Computed values

[r2SCAN+U] Yb2CoOsO6 [P-1]: electric field gradient V_zz at Os = 4.78 ×10²¹ V/m², Os quadrupolar asymmetry parameter η_Q = 0.79
[r2SCAN meta-GGA] Sr2Pt3CuAl4 [P-4m2]: 44 component of the elastic stiffness tensor in Voigt notation = 20.0 GPa
[r2SCAN with HSE06 band edges] BiCuW2O8 [P-1], Sn on Bi's site, in the growth that favours it most: formation energy at the VBM for charge state +1 = 0.20 eV
[r2SCAN + spin-orbit coupling] Co5Pt4 [I4/mmm]: orbital moment μ_L of Pt for spins parallel to the c axis = 0.077 Bohr magnetons, Pt orbital magnetic moment (spin quantization axis along a) = 0.083 Bohr magnetons
[r2SCAN meta-GGA] Pt2ZnGa [P4/mmm]: electric field gradient V_zz at Pt = 14.8 ×10²¹ V/m², Pt quadrupolar asymmetry parameter η_Q = 0.50
[HSE06, corrected for spin-orbit coupling] α-Bi2Se3: calculated E_g^dir = 0.60 eV; vs observed: band gap 0.27 eV (tetradymite, 298 K)
[r2SCAN meta-GGA] Ti2Fe2RuIrAl2 [P-4m2], 193Ir Mössbauer spectrum: iridium quadrupole splitting Δ = -0.59 mm/s, electric field gradient V_zz at Ir = -3.78 ×10²¹ V/m², Ir quadrupolar asymmetry parameter η_Q = 0.29
[r2SCAN+U] EuCo2As2 [I4/mmm]: Curie–Weiss θ = 30 K
[r2SCAN with HSE06 band edges] rhombohedral BaTiO3, Ba-site Co: classical CC-diagram barrier to nonradiative electron trapping by a defect of charge +1 = 0.48 eV, peak photon energy emitted if electron capture by the +1 charge state is radiative = 1.34 eV
[r2SCAN + spin-orbit coupling] MnPd7 [Cmmm]: magnetic anisotropy constant K = 0.14 MJ/m³, E_MAE = 0.11 meV per magnetic atom, anisotropy field = 0.55 T, magnetic hardness parameter κ = 0.65, upper limit of the energy product = 83 kJ/m³
[HSE06 hybrid DFT] Pa2NHSe2 [Ibam]: calculated band-gap energy = 0.39 eV
[r2SCAN+U] Eu2Cu6P5 [I4/mmm]: Curie–Weiss θ = 34 K
[r2SCAN meta-GGA] Ca5Sn2As [I4/mcm]: heat of formation = -0.87 eV atom⁻¹
[HSE06 + spin-orbit coupling] ordered Cd0.8Zn0.2S [R3m], positive charge carriers (holes): (S²σ/τ)_max at room temperature = 9.4 ×10¹⁰ W/(m K² s), (S²σ/τ)_max at T = 600 K = 31 ×10¹⁰ W/(m K² s), (S²σ/τ)_max at T = 900 K = 57 ×10¹⁰ W/(m K² s)
[r2SCAN meta-GGA] Ba8PdP2 [C2/m]: (ρλ)_max (worst transport axis) = 253 ×10⁻¹⁶ Ω m²
[r2SCAN + spin-orbit coupling] Y4C7 [P21/c], holes (remark: The undoped crystal's own electrons and holes change the coefficient by 10 μV/K or more up to 10¹⁹ per cm³ at 300 K, up to 10²⁰ at 600 K and up to 10²⁰ at 900 K, and the second set's often at heavier doping and lower temperature too. Those values, of which some even have their sign reversed, hang on the gap, and on giving electrons and holes the same relaxation time. r2SCAN usually makes a gap too narrow. HSE06 gives these bands a gap of 0.33 eV): thermoelectric power (TEP) at room temperature with doping of 1e+21 per cubic centimetre = 42 μV/K